Computed values

trigonal Ac6MgGe2S14 (space group P3) by r2SCAN+rVV10 => d_NN(Ge–S) 2.18 Å, d_NN(Mg–S) 2.66 Å, d_NN(Ac–S) 2.96 Å